{"compound": "CuZnO2", "space_group": "P3m1, no. 156", "method": "r2SCAN meta-GGA", "remark": "doubtful", "energy of formation [eV per atom]": -1.1}
{"compound": "Y4Pd4GaBi", "space_group": "P4/m, no. 83", "method": "PET-OMAD-S (machine-learned potential)", "energy of formation [eV per atom]": -0.9}